Computed values

We ran PBEsol on the (001) surface of VAlF5 (Immm) (11.3 Å film) and found that its highest spin moment of any atom is 2.332 μ_B. We ran r2SCAN on BaReF6 (R-3m) and found that its highest spin moment of any atom is 1.768 μ_B. When Ba2LaFeO6 (Fm-3m, no. 225) is calculated with MS2 (remark: not the ground state), the highest spin moment of any atom is 2.457 μ_B. We ran optB88-vdW on VTaO4 (P2/c, no. 13) and found that its highest spin moment of any atom is 1.784 μ_B. When CrOCl (Pmmn) is calculated with HSE06, the highest spin moment of any atom is 2.938 μ_B. When LiRuF6 (P312, no. 149) is calculated with r2SCAN, the highest spin moment of any atom is 2.175 μ_B. When a neutral H interstitial in Mg3MoO6 (R-3) (40-atom cell) is calculated with r2SCAN (remark: doubtful: differences from other cells or methods may come from unequal k-meshes, smearings or other settings), the highest spin moment of any atom is 0.509 μ_B. When In4Ta4CO15 (P1, no. 1) is calculated with optPBE-vdW, the highest spin moment of any atom is 0.751 μ_B. We ran PBEsol on Cs2NaCrF6 (Fm-3m, no. 225) and found that its highest spin moment of any atom is 2.506 μ_B. When the (0 1 0) surface of Sr2CoReO6 (P21/c, no. 14) (5.5 Å thin film) is calculated with HSE06 (remark: not the ground state), the highest spin moment of any atom is 2.462 μ_B. When C substituting for P in KPbP (P63mc) (25% C) is calculated with r2SCAN (remark: doubtful), the highest spin moment of any atom is 0.669 μ_B. We ran r2SCAN on FeCuO3 (R-3, no. 148) (remark: not the ground state) and found that its highest spin moment of any atom is 1.889 μ_B. We ran rev-vdW-DF2 on a sheet of VOF2 (Imm2) (3 layers) and found that its highest spin moment of any atom is 1.026 μ_B. When HfTi2Cr2N5 (R3m) is calculated with HSE06, the highest spin moment of any atom is 2.511 μ_B. We ran r2SCAN+D3(BJ) on a freestanding sheet of ErSCl (Pmmn, no. 59) (1L nanosheet) and found that its highest spin moment of any atom is 2.882 μ_B. We ran r2SCAN on the (11-20) surface of BaV2F6 (P-31m) (5.5 Å film) (remark: not the ground state) and found that its highest spin moment of any atom is 2.287 μ_B. When Ag substituting for Cd in CdIn2O4 (I41/amd) (1 in 4) is calculated with Hartree-Fock (remark: doubtful: the run may have ended in a false, metastable or unconverged electronic or spin state), the highest spin moment of any atom is 0.285 μ_B. We ran PBEsol on a freestanding sheet of MnTeMoO6 and found that its highest spin moment of any atom is 4.193 μ_B. We ran AM05+U on NiBF5 (C2/c, no. 15) (remark: not the ground state) and found that its highest spin moment of any atom is 1.857 μ_B. When the point defect Ir_Nb in Ba2LaNbO6 (C2/m, no. 12) (1-in-4 replacement) is calculated with PBEsol (remark: doubtful: two programs disagree under PBEsol), the highest spin moment of any atom is 0.907 μ_B. When a freestanding sheet of Mg2MnCl6 (C2/m, no. 12) (1L nanosheet) is calculated with PBEsol+SOC, the highest spin moment of any atom is 4.430 μ_B and the maximum absolute m_orb over all atomic sites is 0.003 μ_B. When SrSm2Al2O7 (I4/mmm) is calculated with PBEsol, the highest spin moment of any atom is 4.953 μ_B. We ran SOGGA on cobalt(II) fluorosulfate (P-3, no. 147) and found that its highest spin moment of any atom is 2.640 μ_B. We ran PBEsol on KCr5Se8 (C2/m) (remark: doubtful: it relaxed to a cell whose proportions differ from the given one's by over 8%) and found that its highest spin moment of any atom is 2.913 μ_B. When a (110) surface slab of YMnAu4 (≈8 Å thick, Au → Cu substitution at the outermost Au sites) is calculated with r2SCAN, the highest spin moment of any atom is 4.379 μ_B. We ran r2SCAN on Fe substituting for Zn in ilmenite-type ZnGeO3 (R-3) (1 in 8) and found that its highest spin moment of any atom is 3.562 μ_B. We ran HSE06 on CuAgBiO4 (P-1) and found that its highest spin moment of any atom is 0.682 μ_B. When the (1 1 0) surface of zircon-type holmium orthoarsenate (10.0 Å thin film) is calculated with PBEsol, the highest spin moment of any atom is 3.885 μ_B. Measurements on Cr2O3 (corundum, R-3c) find an ordered moment of 2.76 μB (for Cr, extrapolated to 0 K). When chromic oxide (Immm, no. 71) is calculated with TPSS (remark: not the ground state), the highest spin moment of any atom is 2.827 μ_B. When the point defect Rh_Sn in rock-salt tin monotelluride (1-in-16 replacement) is calculated with Hartree-Fock, the highest spin moment of any atom is 1.135 μ_B. When MnPtS2O8 (C2/m, no. 12) is calculated with PBEsol, the highest spin moment of any atom is 4.455 μ_B. When K3MnH5 (I4/mcm, no. 140) is calculated with r2SCAN (remark: not the ground state), the highest spin moment of any atom is 3.660 μ_B.